First-principles data

wurtzite GaN alloyed with Gd at 16.7% of the cation sites, (0001) epitaxial film, -2% biaxial strain, alloy modeled by one Ga40Gd8N48 SQS by r2SCAN+rVV10 -> density 6.780 g/cm³, effective polar phonon frequency (perpendicular to c) 525 cm-1, effective polar phonon frequency (along c) 487 cm-1
Ti-substituted wurtzite Zn0.67Mg0.33O (cation-site fraction 2.08%) with compensating cation vacancies (cation-site fraction 2.08%), σ = 0, single SQS configuration, Zn30Mg16TiO48 by r2SCAN+rVV10 -> density 4.661 g/cm³, effective polar phonon frequency (perpendicular to c) 433 cm-1, effective polar phonon frequency (along c) 389 cm-1
TiSi2 (space group Fddd), random vacancies on the Ti sublattice, 2.9 defects per 100 lattice sites, i.e. 9% of the Ti sublattice by PBEsol -> density 4.04 g/cm³, volume change from the perfect crystal with as many sites (uncertain by 0.5 points or more) -0.7 %
HfO2, polar orthorhombic phase (Pca21), (011)-oriented film, -3% biaxial strain by r2SCAN+rVV10 -> density 10.908 g/cm³, effective polar phonon frequency 328 cm-1
Al-Ta co-doped m-Hf0.5Zr0.5O2 (P21/c), 6.25 cat% Al and 6.25 cat% Ta, σ = 0, single SQS configuration, Hf14Zr14Al2Ta2O64 by r2SCAN+rVV10 -> density 7.921 g/cm³, effective polar phonon frequency 345 cm-1
polar orthorhombic (Pca21) Hf0.5Zr0.5O2 with C on 12.5% of the cation sites, stress-free, one quasi-random Hf14Zr14C4O64 cell by r2SCAN+rVV10 -> density 7.478 g/cm³, effective polar phonon frequency 308 cm-1
AuAl (space group P21/m), randomly placed Au atoms on Al sites, 6.0 per 100 lattice sites, or 12% of the Al sites by PBEsol (remark: the perfect host distorts too; a cell changed shape, which a film might not allow) -> density 11.9 g/cm³, volume change from the perfect crystal with as many sites (uncertain by 0.5 points or more) 0.8 %
wurtzite AlN alloyed with Yb at 33.3% of the cation sites, σ = 0, single SQS configuration, Al32Yb16N48 by r2SCAN+rVV10 -> density 6.084 g/cm³, effective polar phonon frequency (perpendicular to c) 571 cm-1, effective polar phonon frequency (along c) 470 cm-1
PdAl (space group P2_13), anti-site disordering, long-range order parameter S = 0.00, with 1 fully ordered and 0 fully disordered by PBEsol (remark: the lattice partly rebuilt itself on relaxing; a cell changed shape, which a film might not allow) -> density 7.42 g/cm³, volume change from the perfect crystal with as many sites (uncertain by 0.5 points or more) 4.8 %
tetragonal (P42/nmc) HfO2 with Ca on 6.25% of the cation sites and compensating vacancies on 3.12% of the O sites, clamped to the polar phase's (001) plane at +2% biaxial strain, in its own lowest orientation, one quasi-random Hf30Ca2O62 cell by r2SCAN+rVV10 (remark: the tetragonal cell is distorted, and is tetragonal only on average) -> density 9.694 g/cm³, effective polar phonon frequency 234 cm-1
IrAl (space group Pm-3m), randomly placed interstitial H atoms, 2.8 per 100 lattice sites by PBEsol -> density 13.5 g/cm³, volume change from the perfect crystal with as many sites (uncertain by 0.5 points or more) 1.1 %
solid Ru(C11H18)(cod) (C11H18 has SMILES C=C(CC(C)=C([CH2-])C)[C-](C)C), molecular crystal, space group P21/c, Z = 4 in the primitive cell by rev-vdW-DF2 -> density 1.528 g/cm³, lattice constant along the unique axis 11.528 Å
scandium-doped tetragonal HfO2 (space group P42/nmc) with Sc on 6.25% of its cation sites and compensating vacancies on 1.56% of its O sites, epitaxially strained to the (001) plane of the polar phase at -2% biaxial strain, in its own lowest-energy orientation, single Hf30Sc2O63 SQS by r2SCAN+rVV10 -> density 10.460 g/cm³, effective polar phonon frequency 209 cm-1
solid Hf(C5H4Me)2Cl2, molecular crystal, space group Pnma, 4 formula units per primitive cell by rev-vdW-DF2 -> density 2.262 g/cm³, shortest lattice constant 6.447 Å, middle lattice constant 12.169 Å, longest lattice constant 15.259 Å, lowest optical phonon wavenumber at Γ 25 cm-1
Ca-W co-doped m-Hf0.5Zr0.5O2 (P21/c), 6.25 cat% Ca and 6.25 cat% W, σ = 0, single SQS configuration, Hf14Zr14Ca2W2O64 by r2SCAN+rVV10 -> density 7.849 g/cm³, effective polar phonon frequency 336 cm-1
Sc/F co-substituted polar orthorhombic HfO2, Sc at 3.12% of the cation sublattice and F at 1.56% of the anion sublattice, σ = 0, single SQS configuration, Hf31ScO63F by r2SCAN+rVV10 -> density 10.352 g/cm³, effective polar phonon frequency 312 cm-1
tetragonal (P42/nmc) Hf0.5Zr0.5O2 with Ba on 3.12% of the cation sites and compensating vacancies on 1.56% of the O sites, clamped to the polar phase's (001) plane at +3% biaxial strain, in its own lowest orientation, one quasi-random Zr16Hf15BaO63 cell by r2SCAN+rVV10 (remark: the tetragonal cell is distorted, and is tetragonal only on average) -> density 7.682 g/cm³, effective polar phonon frequency 236 cm-1
solid Rh(nbd)(C5H5), ordered C2/c representation of a disordered molecular crystal, 8-formula-unit primitive cell, hypothetically packed as in the analogous Co compound by rev-vdW-DF2 -> density 1.868 g/cm³, lattice constant along the unique axis 5.773 Å
t-phase (P42/nmc) Hf0.5Zr0.5O2 with Y and Sc dopants on 3.12% and 3.12% of the cation sites and compensating vacancies on 1.56% of the O sublattice, σ = 0, single SQS configuration, Hf15Zr15YScO63 by r2SCAN+rVV10 -> density 8.091 g/cm³, effective polar phonon frequency 192 cm-1
tetragonal (P42/nmc) HfO2 doped with 9.38 at.% Ti (cation basis), σ = 0, single SQS configuration, Hf29Ti3O64 by r2SCAN+rVV10 (remark: the tetragonal cell is distorted, and is tetragonal only on average) -> density 9.976 g/cm³
AlN (wurtzite), Zn content 16.7% and Ti content 16.7% of cation sites, (0001) epitaxial film, +2% biaxial strain, alloy modeled by one Al32Zn8Ti8N48 SQS by r2SCAN+rVV10 -> density 3.792 g/cm³, effective polar phonon frequency (perpendicular to c) 584 cm-1, effective polar phonon frequency (along c) 502 cm-1
vacancy-compensated Co-doped Hf0.5Zr0.5O2 (monoclinic, P21/c) with 3.12% Co on cation sites and 1.56% vacancies on O sites, σ = 0, single SQS configuration, Zr16Hf15CoO63 by r2SCAN+rVV10 -> density 7.800 g/cm³, effective polar phonon frequency 348 cm-1
vacancy-compensated Ga-doped ZrO2 (monoclinic, P21/c) with 12.5% Ga on cation sites and 3.12% vacancies on O sites, epitaxially strained to the (001) plane of the polar phase at +2% biaxial strain, in its own lowest-energy orientation, single Zr28Ga4O62 SQS by r2SCAN+rVV10 -> density 5.719 g/cm³, effective polar phonon frequency 330 cm-1
tetragonal (P42/nmc) HfO2 with In on 3.12% of the cation sites and Nb on 3.12% of the cation sites, stress-free, one quasi-random Hf30InNbO64 cell by r2SCAN+rVV10 -> density 10.338 g/cm³, effective polar phonon frequency 140 cm-1
a-ScAl, generated by melt quenching by PBEsol (remark: not fully relaxed; a learned potential made the glass) -> density 2.98 g/cm³, volume change from the Pm-3m crystal with as many atoms (uncertain by 0.5 points or more) 6.5 %
solid Ta(C7H7)(C5H4Me) (C7H7 has SMILES C1=CC=C[CH-]C=C1), molecular crystal, space group P21/c, Z = 4 in the primitive cell by rev-vdW-DF2 -> density 2.261 g/cm³, lattice constant along the unique axis 8.042 Å
solid C8H28N8Si (SMILES CN(C)N[Si](NN(C)C)(NN(C)C)NN(C)C), molecular crystal, space group P2/c, Z = 4 in the primitive cell by rev-vdW-DF2 -> density 1.146 g/cm³, lattice constant along the unique axis 4.945 Å
Co (space group P6_3/mmc), random distribution of interstitial oxygen, 6.2 per 100 host sites, ferromagnetic initial configuration by PBEsol -> density 9.14 g/cm³, volume change from the perfect crystal with as many sites (uncertain by 0.5 points or more) 5.3 %
solid Yb(bipy)(S2CNEt2)3, molecular crystal, space group P21/c, Z = 4 in the primitive cell by rev-vdW-DF2 -> density 1.683 g/cm³, lattice constant along the unique axis 10.475 Å
dysprosium-doped tetragonal Hf0.5Zr0.5O2 (space group P42/nmc) with Dy on 18.8% of its cation sites and compensating vacancies on 4.69% of its O sites, σ = 0, single SQS configuration, Hf13Zr13Dy6O61 by r2SCAN+rVV10 (remark: the tetragonal cell is distorted, and is tetragonal only on average; nearer to cubic than to tetragonal) -> density 8.355 g/cm³, effective polar phonon frequency 253 cm-1
polar orthorhombic Hf0.5Zr0.5O2 (No. 29) with 3.12% of the anions replaced by N and 1.56% of the O sites vacant to balance charge, (001) epitaxial film, 0% biaxial strain, alloy modeled by one Hf16Zr16O61N2 SQS by r2SCAN+rVV10 -> density 8.213 g/cm³, effective polar phonon frequency 312 cm-1
wurtzite Al0.67Sc0.33N alloyed with Ga at 16.7% of the cation sites, (0001) epitaxial film, -2% biaxial strain, alloy modeled by one Al24Sc16Ga8N48 SQS by r2SCAN+rVV10 -> density 3.913 g/cm³, effective polar phonon frequency (perpendicular to c) 612 cm-1, effective polar phonon frequency (along c) 528 cm-1